1. Fm-3m PbSe(110) on P21/m TiS3(001): r2SCAN+rVV10 work of separation 0.351 J m⁻², shortest interatomic distance across the interface 3.36 Å, interfacial dipole energy -0.426 eV